Calculated properties

HSE06 run on CuRuF5 (Imm2) finished: computed least direct gap = 0.55 eV
HSE06 run on GeIn2Se (I-42d) finished: computed least direct gap = 0.49 eV, computed band gap with spin-orbit coupling = 0.39 eV, computed least direct gap with spin-orbit coupling = 0.39 eV
HSE06 run on CuSbSe2 (Cm) finished: computed least direct gap = 0.94 eV, computed band gap with spin-orbit coupling = 0.06 eV, computed least direct gap with spin-orbit coupling = 0.87 eV [measured: CuSbSe2 (Pnma): optical gap 1.05 eV]
r2SCAN run on RbGa2P5O16 (Pc) finished: computed least direct gap = 5.51 eV
HSE06 run on CeO5V2 (Cmcm) finished: computed least direct gap = 0.72 eV
HSE06 run on ZnTiSb2O6 (P1) finished: computed least direct gap = 3.88 eV, computed band gap with spin-orbit coupling = 3.78 eV, computed least direct gap with spin-orbit coupling = 3.86 eV
HSE06 run on P2Pd (C2/c) finished: computed least direct gap = 1.39 eV, computed band gap with spin-orbit coupling = 0.99 eV [measured: band gap 0.65 eV]
HSE06 run on Br5ClCs2Pa (I4mm) finished: computed least direct gap = 3.31 eV